Computed values

Q: What does RPBE on rescaled PBEsol geometries give for a free-standing (0001) slab, 2.38 nm thick, of cobalt metal in P6<sub>3</sub>/mmc (12 atomic layers thick, [11-20] transport direction, T = 300 K) (remark: not checked against measurements)?
A: The Sharvin conductance per unit width is 34.0 G₀/nm, the specific ballistic conductance G<sub>b</sub>/A is 1.08 ×10¹⁵ S/m², the specific ballistic conductance (G/A) divided by its bulk value is 1.02, the conductivity normalised by its bulk value at the same constant τ is 1.03 and the majority-spin ballistic conductance fraction G<sub>maj</sub>/(G<sub>maj</sub> + G<sub>min</sub>) is 46 %.